Simulation summary

We ran rVV10 on Br on the Te site in tetragonal Zr3Te2 (I4/mmm, no. 139) (site fraction 1/10) and found that its substitutional energy is -0.31 eV.
When the cubic Rh3Pu (111) surface (Pm-3m, no. 221) (11.4 Å thick layer) is calculated with rev-vdW-DF2, the electronic density of states near the Fermi level (within about 0.2 eV) is 4.484 states/eV per atom.